Formula; Symmetry; Case; Theory; Remark; Result
MnNi5; Imm2; -; r2SCAN; "not the ground state; doubtful"; V/N 11 Å^3/atom
C1 Si1 Zr2; P6_3/mmc; +1% biaxial strain in the (0001) plane, other dimensions held; PBEsol; -; "density of states N(E) averaged over approximately EF ± 0.2 eV 0.359 states/eV per atom; energy difference ΔE with respect to the unstrained lattice 3.525 meV per atom; mean in-plane normal stress in the tension-positive convention 3.543 GPa"
lanthanum chromium cobalt phosphide La2CrCo3P4; P-4m2; -; PBEsol; -; net magnetization 0.2 μB per atom
Pd1 Si1 Te1; Pca2_1; +2% biaxial strain in the (100) plane; r2SCAN; -; "a-axis lattice constant 6.139 Å; lattice constant b 6.449 Å; lattice parameter c 6.309 Å; crystal density 6.971 g/cm^3; average nearest-neighbor distance 2.503 Å; shortest Te–X distance (X in the first shell) 2.621 Å"
nickel iron sulfide Ni3FeS4; I-42m; -; PBEsol; -; frequency of the lowest Γ-point optical mode (negative values denote imaginary frequencies) -43.31 cm-1
intermetallic LiCu3; Pm-3m; -; PBEsol; -; bulk modulus 108 GPa
Ge4SiC3; P-6m2; -; MACE-MPA-0 (machine-learned potential); doubtful: it includes the strain energy of another functional's geometry; ΔHf 1.2 eV per atom
intermetallic NiAgCu2Al6; P3m1; -; EAM (force field); -; V/N 17 Å^3/atom
Pb5GeSn4; R3m; -; PBEsol; -; ΔHf 0.2 eV per atom
magnesium vanadium oxide MgV2O5; Cmcm; -; r2SCAN; -; electron effective mass m* 2.71 m0
As2 Ge1 S2 Te2; Pmm2; -; LDA; -; density of states N(E) averaged over approximately EF ± 0.4 eV 0.299 states/eV per atom
Ga4 In1 P3 Sb2; Imm2; -0.8% uniaxial strain along [001]; r2SCAN; -; "energy difference ΔE with respect to the unstrained lattice 0.410 meV per atom; uniaxial tensile stress (negative in compression) -0.617 GPa"
Cs4K2SbP; P-6m2; +1% uniaxial strain along [0001]; SCAN0; -; calculated Eg^dir 1.554 eV
potassium thorium copper sulfide K2ThCu2S4; C2/m; -; HSE06; -; ΔHf -1.4 eV per atom
S1 Te2 Zn3; P3m1; -; AK13; -; direction-averaged hole mass mh (harmonic mean) 0.420 m0
tantalum nitride Ta8N; P4_2/mnm; -; PET-OMat-S (machine-learned potential); -; frequency of the lowest Γ-point optical mode (negative values denote imaginary frequencies) 57.59 cm-1